KAmO3 (Pm-3m, No. 221) / DFT (r2SCAN) / mean Bader basin volume (K): 17.8 Å³ / mean Bader basin volume (Am): 14.3 Å³ / mean Bader basin volume (O): 14.6 Å³